Calculated properties

Task: estimate the r²SCAN result for Re-for-Ir substitution in amorphous Ir$_{45}$Ta$_{55}$ (mean over sites) (remark: this method missed its lab check; a learned potential made the glass; only 2 sites gave a value; sites were chosen for an easy hop of the host's atom).
Answer: E$_{a}$(vacancy hop) − E$_{a}$(Ir self-hop), from barrier difference minus vacancy binding 0.00 eV